Calculated properties

Crystal  Symmetry  System  Method  Remark  Result  expt.
AuAg  Pmma, #51  (001) face, film 10.0 angstroms in thickness  rev-vdW-DF2  doubtful  electron work function 5.16 eV  -
monoclinic HfO2  P21/c  -  r²SCAN  -  ΔEf -3.80 eV/atom  formation enthalpy -1144.7 kJ/mol (monoclinic, 298 K)
Au8CdCu5Zn2  P-1  middle pair  r²SCAN  -  N(E) within ~0.4 eV of EF 0.291 states/eV per atom  -
CsO4Br  I41/amd  -  PBEsol+D3(BJ)  -  computed largest eigenvalue gap in the neighborhood of the Fermi level 2.683 eV; computed energy gap between occupied and unoccupied states 2.683 eV  -
InAlSe2  C2/c, #15  -  r²SCAN  -  a 10.37 Å; cell parameter along the b axis 8.514 Å; lattice parameter c 6.143 Å; mass density 4.546 g/cm^3; mean nearest-neighbor separation 2.567 Å; ∠(a, c) of the conventional cell 126.1 deg  -
SrCaIrGaO6  Cm, #8  -  r²SCAN  -  cell volume per atom 11.7 Å^3/atom  -
MgCdZn2S4  P3m1, #156  substitutional Ag impurity at the Cd site, site fraction 1/4  r²SCAN  -  substitutional energy 2.02 eV  -
Rh3Cu3Ni2  Amm2  -  GGA-PBEsol  -  mean interatomic distance between copper and its 12 nearest neighbouring atoms 2.577 Å  -
KMnF4  P21/c, #14  neutral interstitial K, 24-atom host supercell  HISS  -  computed largest eigenvalue gap in the neighborhood of the Fermi level 1.450 eV; computed energy gap between occupied and unoccupied states 1.117 eV; net magnetic moment of the simulation cell (spin only) 17 Bohr magnetons; maximum local spin moment 4.172 Bohr magnetons  -
Ba4SiCl4  C2/m, #12  -  PET-MAD-S 1.6+D3(BJ) (machine-learned potential)  -  lowest optical phonon frequency at Γ (imaginary shown as negative) 42.01 cm-1  -
AuAlS2  C2/c, #15  (001) face, film 14.6 angstroms in thickness  HSE12s  -  ionisation energy 6.17 eV  -
Ba3SrO4  Amm2, #38  -  optPBE-vdW  -  ΔEf -2.73 eV/atom  -
CaMgYZn  P4mm, #99  (110) face, film 7.6 angstroms in thickness  r²SCAN  -  N(E) within ~0.2 eV of EF 0.877 states/eV per atom  -
Y4AgZn  P4/mmm, #123  (110) face, film 12.5 angstroms in thickness  rev-vdW-DF2  -  N(E) within ~0.2 eV of EF 1.393 states/eV per atom  -
SnSi6Ge7  Cm, #8  substitutional Bi impurity at the Ge site (site 7 of 7), site fraction 1/21  r2SCAN+SOC  doubtful  substitutional energy 1.82 eV  -
HoCrO4  I41/amd  (100) surface, 10.7 Å film  GGA-PBEsol  doubtful  magnetic moment 0.50 μB per atom  -
InGa2P2Sb  Cm, #8  -  r²SCAN  -  mass density 4.928 g/cm^3; mean nearest-neighbor separation 2.450 Å; a 15.40 Å; cell parameter along the b axis 4.085 Å; lattice parameter c 9.752 Å; ∠(a, c) of the conventional cell 105.7 deg  -
TiNbSn4  I4/mcm, #140  substitutional Mo impurity at the Nb site, site fraction 1/4  GGA-PBEsol  -  substitutional energy 0.14 eV  -
Zn2SeTe  I-42m, #121  -  PET-OMAD-S (machine-learned potential)  -  K0 54 GPa  -
Pb5Sn2Se2Te5  Cm, #8  substitutional Bi impurity at the Pb site (site 2 of 5), site fraction 1/15  HSE  -  computed largest eigenvalue gap in the neighborhood of the Fermi level 0.547 eV; computed energy gap between occupied and unoccupied states 0.000 eV  -
Ti3TaAl2C2  P3m1  Nb substituting for Ti (site 2 of 3), 1 in 12  HSE  -  N(E) within ~0.4 eV of EF 0.246 states/eV per atom  -
Rb2LiAlH6  P-3m1, #164  neutral Li vacancy, 60-atom cell, chemical potentials of the pure elements  GGA-PBEsol  -  energy of formation 2.78 eV  -
Mn2VS4  C2/m, #12  (001) face, film 10.4 angstroms in thickness  HSE  -  N(E) within ~0.2 eV of EF 0.212 states/eV per atom; near-EF spin polarization 100 %; maximum local spin moment 4.322 Bohr magnetons  -
Co2Ni3Al2  C2/m, #12  (100) face, film 7.5 angstroms in thickness  r²SCAN  -  magnetic moment 0.64 μB per atom  -
MgCu2SiSe4  Pmn21  W substituting for Si, 1 in 4  HSE  -  computed largest eigenvalue gap in the neighborhood of the Fermi level 1.576 eV; computed energy gap between occupied and unoccupied states 1.576 eV; net magnetic moment of the simulation cell (spin only) 2 Bohr magnetons; maximum local spin moment 1.469 Bohr magnetons  -
Fe2PtNi  I4/mmm, #139  -  GGA-PBEsol  -  lowest optical phonon frequency at Γ (imaginary shown as negative) 149.1 cm-1  -
VNiGa  P-6m2, #187  (11-20) face, film 4.1 angstroms in thickness  HSE  -  electron work function 4.69 eV  -
YNiGa2  Cmcm  -  SOGGA  -  N(E) within ~0.2 eV of EF 0.408 states/eV per atom  -
Sc5Si2Te2  -  thin film exposing the (001) face, thickness t ≈ 11 Å (ordered-cell indices)  HISS  -  N(E) within ~0.2 eV of EF 0.600 states/eV per atom  -
Ruddlesden-Popper Sr2TiO4  I4/mmm, #139  substitutional Gd impurity at the Ti site, site fraction 1/5  GGA-PBEsol  -  substitutional energy 3.53 eV  -
Ca2MgAu3Al4  P-4m2, #115  neutral Mg-on-Al antisite (site 2 of 3), 30-atom cell, chemical potentials of the pure elements  PET-OMat-S (machine-learned potential)  -  energy of formation 0.15 eV  -
La9Ru4In5  I4/mmm  Zn substituting for In (8-fold site), 1 in 10  PET-OMat-S (machine-learned potential)  -  substitutional energy 0.49 eV  -